compound & symmetry & case & theory & remark & E$_{form}$ [eV atom⁻¹] \\
\hline
Sn$_2$HfF$_8$ & C2/m, No. 12 & free-standing 2D crystal, 1L & r2SCAN+rVV10 & doubtful: it includes the strain energy of another functional's geometry & -3.15 \\
TiNbRu$_3$Al & Amm2, No. 38 & - & vdW-DF-cx & doubtful: it includes the strain energy of another functional's geometry & -0.64 \\
Li6P2Te7Se & Pm & - & PBEsol & - & -0.47 \\
V3Mo & Cmcm & - & HSE06 & doubtful: it includes the strain energy of another functional's geometry & -0.08 \\
Sc$_6$SiTe$_5$ & C2/m, No. 12 & - & PBEsol & - & -1.16 \\
InAl2P3 & C2/m & - & r2SCAN & - & -0.36 \\
RuIrCuAl & P4mm & - & PBEsol & - & -0.17 \\
Cu2PSe4 & I-42m & - & r2SCAN & - & -0.18 \\